First-principles data

monoclinic O<sub>2</sub>Zr, silicon at the zirconium position neighboring carbon at the oxygen position (SiZr–CO), charge +3, spin 1/2, on the O site with 3 Zr at a mean 2.09 Å, about C1 symmetry, nucleus: Zr with 7 O at 2.03 to 2.35 Å, 3.37 Å from the atom with the most spin / DD-PBE0 on HSE06 geometries / ⁹¹Zr quadrupole coupling constant C<sub>Q</sub> -35.7 MHz / Voronoi spin population of the atom 0.010 electrons
otherwise H-saturated Si(001)(2×1) containing rebonded SB steps, reaction Br* + H* → HBr(g) (recombinative desorption) at the two atoms of the upper terrace's last dimer (Si-Br and Si-H), 4.73 nm² surface cell / rev-vdW-DF2//r²SCAN+rVV10 (remark: not checked against measurements; a structure isn't fully relaxed) / reaction energy with products at infinite separation 2.79 eV
α-GeSe [Pnma], Gd on Ge's site / HSE06 + a hydrogenic model with r²SCAN's band mass (remark: this method missed its lab check; 4f levels left out) / (0/+1) donor level above the valence band 1.36 eV / (0/+1) donor level below the conduction band 0.01 eV
TaCl5 adsorbed on Si-terminated TaSi2(10-12) precovered with 3.9 N(CH3)2 per nm², 1.53 nm² cell / rev-vdW-DF2 (remark: this method missed its lab check on clean surfaces; it binds differently on the clean surface) / change in adsorption energy relative to the clean surface (positive = weaker binding) 1.16 eV
pre-reaction complex of the gas-phase protolysis Ta(CH<sub>3</sub>O)<sub>2</sub>Cl<sub>3</sub> + CH<sub>3</sub>OH → Ta(CH<sub>3</sub>O)<sub>3</sub>Cl<sub>2</sub> + HCl, singlet spin state / PW6B95-D3(BJ)//ωB97X-D3(BJ) (remark: not checked against measurements) / enthalpy relative to the separated reactants at 298 K -79.2 kJ mol⁻¹
hydrogen interstitial close to the amorphous La<sub>2</sub>O<sub>3</sub>/amorphous HfO<sub>2</sub> interface, depth of 0.1 Å in amorphous La<sub>2</sub>O<sub>3</sub> from interface 1, 1 O neighbor(s) in charge state +1, 1 Hf and 2 La neighbor(s) in charge state -1 / DFT-HSE06 (remark: one site in one model; a metastable level; the H stays a proton, with its electrons on the stack's own atoms; this method missed its lab check; includes rebonding) / vertical charge transition level above the VBM of amorphous La<sub>2</sub>O<sub>3</sub> (charge -1 → 0) -0.06 eV / energy gained by relaxing the defect in charge state 0 from the geometry of charge state -1 2.07 eV / mass-weighted distortion ΔQ (0/-1) 10.8 amu^½ Å
monolayer HfSSe on monolayer GaSe, S-Hf-Se from the bottom, in AbbA BaC stacking, stacking notation starts at the bottom, capitals mark anions, common in-plane lattice imposed on the layers / HSE06-D3(BJ) on r²SCAN+rVV10 geometries (remark: not checked against measurements) / ΔV (top vacuum − bottom vacuum) -65.1 mV
reaction Ir(C2H4)2(acac)(g) + 9/2 CH3OH(g) → Ir(s) + Hacac(g) + 9/2 HCHO(g) + 4 CH4(g), Hacac: acetylacetone (enol), acac: acetylacetonate / optB88-vdW//rev-vdW-DF2 (remark: this method missed its lab check, putting depositions too far uphill) / ΔE<sub>rxn</sub> (electronic) -0.01 eV / thermodynamic driving force as ΔG of reaction at 200 °C, each gas at 1 bar -3.28 eV / thermodynamic driving force as ΔG of reaction at 300 °C, each gas at 1 bar -3.83 eV / thermodynamic driving force as ΔG of reaction at 400 °C, each gas at 1 bar -4.38 eV
outward H diffusion at Ti<sub>5</sub>Si<sub>3</sub>(0001) (Si/Ti termination), 2.1 × 10¹⁴ H atoms/cm², from the preferred site 2.15–4.3 Å deep to the preferred subsurface site in the top 2.15 Å, tunneling not included / RPBE + harmonic transition-state theory on rescaled rev-vdW-DF2 geometries and vibrations (remark: not checked against measurements) / log10 k (k in s⁻¹) at 200 °C 8.5 / log10 k (k in s⁻¹) at 300 °C 9.2 / log10 k (k in s⁻¹) at 400 °C 9.8
the aqueous conversion of [Hf(C2H3O2)(OH)2(H2O)4]⁺ (distorted dodecahedral, singlet, ligand bound by 2 carboxyl O) to [Hf(C2H3O2)(OH)2(H2O)3]⁺ (octahedral, singlet, ligand bound by 1 carboxyl O), balanced by liquid water; ligand, in any protonation state: acetate / r²SCAN-D4/SMD//B3LYP-D4 with no outer waters (remark: not checked against measurements) / Gibbs energy change under standard-state conditions at 25 °C -6.3 kJ mol⁻¹
HCOOH* dissociation into HCO* and OH* on F-precovered Rh(111) (9.9 F/nm²), surface cell area 1.01 nm² / RPBE//rev-vdW-DF2 (remark: the layer rearranges into a higher form than its reference, and a lower one may exist) / activation energy from the adsorbed reactant 2.38 eV / reverse E<sub>a</sub> relative to isolated adsorbed products 0.78 eV / TS energy vs. gas-phase reactant 1.81 eV
interstitial H near the interface of Al2O3 on Ge(001), 0.7 Å into the amorphous Al2O3 from interface 1, the upper (001) face of Ge against Al2O3, bonded to 1 O at charge +1, bonded to 1 O at charge -1, Fermi level at the VBM of Ge, against H2 molecules / DFT-HSE06 (remark: one site in one model; its depth differs with its charge; not checked against measurements) / defect formation energy in charge state +1 -1.72 eV
atomic C adsorbed on Mo(110) precovered with 2.3 acac per nm², 1.75 nm² cell, acac: acetylacetonate / RPBE//rev-vdW-DF2 (remark: the same calculation in rev-vdW-DF2 missed its lab check on clean surfaces; the layer has a lower arrangement that the search missed) / formation energy referenced to gas-phase CH<sub>4</sub> and H<sub>2</sub> 1.18 eV
NiSi [Pnma], randomly placed Ag atoms on Ni sites, 3.1 per 100 lattice sites, or 6% of the Ni sites, atoms at rest, averaged over directions / LDA + Kubo-Greenwood on PBEsol geometries (remark: the extrapolation to zero broadening is over 20% unsure; may be somewhat high, as the method gives the perfect crystal a resistivity too) / electrical resistivity in the T → 0 limit 5.4 μΩ·cm / residual electrical resistivity normalized by defect concentration 1.7 μΩ cm per % of sites
protolytic elimination of HCl from NbCl<sub>5</sub> + PH<sub>3</sub> to form Nb(PH<sub>2</sub>)Cl<sub>4</sub> in the gas phase / transition-state theory with Eckart tunneling on PBE0-D3(BJ)//ωB97X-D3(BJ) (remark: the same calculation in ωB97M-V missed its lab check on rates) / log10(k<sub>∞</sub>/cm³ molecule⁻¹ s⁻¹) at 100 °C -23.1 / log10(k<sub>∞</sub>/cm³ molecule⁻¹ s⁻¹) at 200 °C -21.0 / log10(k<sub>∞</sub>/cm³ molecule⁻¹ s⁻¹) at 300 °C -19.6 / log10(k<sub>∞</sub>/cm³ molecule⁻¹ s⁻¹) at 400 °C -18.6
bare GaSb(110) slab, etch step *GaBr + HBr(g) → *GaBr-Br + H (on 1 Sb), where Br is shared with Ga (HBr splitting its H-Br bond; once the site has reacted with 1 HBr), 1.58 nm² surface cell / RPBE//r²SCAN+rVV10 (remark: not checked against measurements; a barrierless path may exist; a higher saddle may lie on the way; the molecule first splits at other atoms; the saddle covers only a later part of the step; the saddle covers only part of the step) / reverse barrier 0.22 eV
amorphous InGaZnO4 with 6.9 OH per nm², band of the O-H stretch of weakly hydrogen-bonded OH bonded to Ga (one mode per cell) at the reacting site before the step O-H* + AlMe3 → O-AlMe2* + CH4, 1.2 nm² cell / rev-vdW-DF2 (remark: one small patch, and a learned potential made the glass) / ⟨d⟩ of the stretching bonds 0.974 Å
aqueous-phase scission of the zirconium–oxygen bond in Zr(OH)<sub>3</sub>-OZr(OH)<sub>3</sub> (a molecular model for ZrO<sub>2</sub>) by the F⁻ ion, 3 additional explicit H₂O, etchant at 1 mol L⁻¹, path starting with binding of the new group at the metal center / ωB97M-V/C-PCM//B3LYP-D4 (remark: this method missed its lab check; the metal has fewer neighbors than in many solids, so may react far more easily than its film; the metal may hold too few waters; ωB97M-V's barriers on metals are below measured ones; forms with a further bridge, which can be much lower, were left out) / Gibbs energy of activation at 25 °C taken as the largest increase from the reactants or any preceding minimum 63.1 kJ mol⁻¹ / common logarithm of the transition-state theory (TST) rate per bond per second in 1 molar etchant at 25 °C 1.7
orthorhombic N<sub>5</sub>Ta<sub>3</sub>, manganese at the tantalum position (MnTa), 8f position, CN = 6 (N), average neighbour distance 2.09 Å / DFT-HSE06 (remark: a lower state may be missing; this method missed its lab check on levels) / 0–0 transition energy for hole capture starting from charge state -2 1.38 eV / d<sub>FC</sub> (hole capture, initial charge state -2) 0.66 eV / average phonon energy ⟨ħω⟩ for hole trapping at a defect of charge -2 60 meV / lower bound on the electron–phonon coupling strength (Huang–Rhys S) for hole capture at defect charge -2 10.9 / classical hole capture barrier from the configuration coordinate diagram (initial charge -2) 0.20 eV / luminescence peak if a centre of charge -2 captures a hole radiatively 0.73 eV
protolytic elimination of HCl from SiCl<sub>4</sub> + CH<sub>3</sub>CH<sub>2</sub>OH to form SiCl<sub>3</sub>OCH<sub>2</sub>CH<sub>3</sub> in the gas phase / transition-state theory with Eckart tunneling on ωB97M-V//ωB97X-D3(BJ) (remark: this method missed its lab check on rates; part of the path wasn't followed, so the barrier may be higher) / log10(k<sub>∞</sub>/cm³ molecule⁻¹ s⁻¹) at 100 °C -23.2 / log10(k<sub>∞</sub>/cm³ molecule⁻¹ s⁻¹) at 200 °C -21.4 / log10(k<sub>∞</sub>/cm³ molecule⁻¹ s⁻¹) at 300 °C -20.2 / log10(k<sub>∞</sub>/cm³ molecule⁻¹ s⁻¹) at 400 °C -19.3
CH<sub>3</sub>CH(CH<sub>3</sub>)NCHCH<sub>3</sub> adsorbed on the Co/Si-terminated CoSi<sub>2</sub>(110) surface / detailed balance with unit sticking on optB88-vdW//rev-vdW-DF2 (remark: the same calculation in rev-vdW-DF2 missed its lab check on binding energies) / log10(k<sub>des</sub>/s⁻¹) at 200 °C -0.1 / log10(k<sub>des</sub>/s⁻¹) at 300 °C 3.1 / log10(k<sub>des</sub>/s⁻¹) at 400 °C 5.4
amorphous In-Ga oxide (In:Ga = 2:1), O atom (bonded to 3 Ga at 1.81 to 2.00 Å), defect-free, quenched sample 6 / r²SCAN with semicore states (remark: such values missed their lab check; a learned potential made the glass) / electric quadrupole coupling constant C_Q of the O-17 nucleus 5.34 MHz
hydrogen interstitial close to the amorphous Y<sub>2</sub>O<sub>3</sub>/amorphous SiO<sub>2</sub> interface, located 5.6 Å inside the amorphous Y<sub>2</sub>O<sub>3</sub> layer from interface 2, coordinated by 1 O + 1 Y at charge +1 and by 4 Y at charge -2 / DFT-HSE06 (remark: one site in one model; one charge is only metastable; the glass itself may hold the carrier; its depth differs with its charge; this method missed its lab check; includes rebonding) / vertical charge transition level above the VBM of amorphous Y<sub>2</sub>O<sub>3</sub> (charge -2 → -1) 3.23 eV / energy gained by relaxing the defect in charge state -1 from the geometry of charge state -2 2.16 eV / mass-weighted distortion ΔQ (-1/-2) 7.7 amu^½ Å
p(2×2)-O on Ru(0001) at a quarter monolayer in hcp hollows, band of the rock of CH3 bonded to three Ru (the higher in wavenumber of 2 such; one mode per cell) at the reacting site after the step AlMe3 → AlMe2* + Me*, cell area 1.0 nm² / DFT-PBEsol (remark: not checked against measurements; the product may have lower forms) / infrared band strength per cell for out-of-plane polarisation 0.2 km/mol
complex of hydrogen with silicon-site phosphorus close to where Si<sub>3</sub>N<sub>4</sub> meets (001)-oriented Si, z = 9.3 Å into Si, with z = 0 at interface 1 / DFT-HSE06 (remark: one site in one model; the passivant doesn't stay bonded at the defect; its depth differs with its charge) / total spin magnetic moment (q = 0) 0.00 μB
bare GaN(10-10), ordered monolayer of the phosphonic acid C12H24F3O3P (R-PO(OH)2 → RPO3H* + H*, R = 12,12,12-trifluorododecyl, H* on a surface anion), 2.43 molecules per nm², 2 per cell / BEEF-vdW on rev-vdW-DF2 geometries (remark: not checked against measurements; protons moved, so the layer isn't quite the equation's product) / energy of reaction per attached molecule starting from the unfunctionalised substrate and the gas (negative if downhill) -5.64 eV
amorphous Ga2O3, O atom (bonded to 3 Ga; 3.70 Å from the defect) at interstitial H (charge -1; as a hydroxyl; nearest metals Ga at 2.4 Å, Ga at 2.6 Å, Ga at 2.6 Å, Ga at 2.7 Å and Ga at 2.8 Å) / DFT-r2SCAN (remark: not checked against measurements; a learned potential made the glass; metals trap two of the electrons; includes a lasting rearrangement of the glass; without the cell's charged background, about 0.2 eV higher per unit of positive charge; with the core hole its sign may differ) / ΔE<sub>B</sub>(O 1s, initial state) with respect to the pristine-film O average 0.19 eV / initial-state O 1s core-level binding energy shift relative to the same atom in the defect-free structure 0.39 eV
non-crystalline In–Ga–Zn oxide with [In]:[Ga]:[Zn] = 1:2:1, O atom (of a hydroxyl; neighbours Zn at 1.93 Å (which has 6 O), Zn at 2.02 Å (5 O); H at 0.967 Å; 0.97 Å from the defect) at interstitial H (charge -1; as a hydroxyl; nearest metals Zn at 2.3 Å, Zn at 2.4 Å, Zn at 2.6 Å, Ga at 2.8 Å and Ga at 3.5 Å) / DFT-r2SCAN (remark: such values missed their lab check; a learned potential made the glass; metals trap two of the electrons, and in HSE06 such forms are almost never as stable as charge +1; includes a lasting rearrangement of the glass) / electric quadrupole coupling constant C_Q of the O-17 nucleus -7.51 MHz / EFG asymmetry parameter η 0.71
zinc-blende InP [#216], indium antisite on the phosphorus site (InP), net spin moment: 2 μB for charge 0, 1 μB for charge -1 / DD-r²SCAN / (-1/0) acceptor level above the valence band 1.02 eV / (-1/0) acceptor level below the conduction band 0.46 eV
3C-CSi, lithium at the carbon position (LiC), 1 × 10²⁰ defects per cm³ in the +1 charge state, 2 unpaired spins each, lithium displaced to an interstitial-like position next to its vacated site, excluding scattering by free carriers / HSE06 (partly with r²SCAN force constants) + T-matrix and Boltzmann transport (remark: the same calculation in r2SCAN missed its lab check on dopants that give free carriers; the defect's scattering is probably a little low; leaves out scattering by the defect's spin or reorientation; may not be converged in the phonon mesh; from a small supercell, whose images affect the defect strongly; rough, as a distortion around the defect is nearly unstable) / lattice thermal conductivity (LTC) at T = 200 K 91.4 W m-1 K-1 / lattice thermal conductivity (LTC) at T = 400 K 83.1 W m-1 K-1 / lattice thermal conductivity (LTC) at T = 600 K 70.0 W m-1 K-1
non-crystalline HfO<sub>2</sub> with 6.7 F atoms per square nanometre, ligand transfer F* + AlCl2(CH3) → Cl* + AlFCl(CH3), which hands Cl to a top Hf atom (originally bonded to 5 F and 1 O), 1.19 nm² surface cell / RPBE//r²SCAN+rVV10 (remark: r2SCAN+rVV10 missed its lab check on barriers; a higher saddle may lie on the way; one patch of a glass that a learned potential made; the surface is metastable, as it has a lower form) / forward activation barrier starting from the adsorbed reactant 0.62 eV / apparent activation barrier relative to the separated reactants -0.25 eV / barrier for the reverse step, starting from the adsorbed products 0.59 eV
Si<sub>2</sub>Ti [#70], Os in solid solution, chemical potentials bounded by the elemental phases or spontaneous vacancy formation, competing compounds not considered / optB86b-vdW on r²SCAN geometries (remark: not checked against measurements) / equilibrium E<sub>a</sub> for interstitial diffusion from the ground-state site, Ti-rich 2.55 eV / equilibrium E<sub>a</sub> for interstitial diffusion from the ground-state site, Si-rich 4.12 eV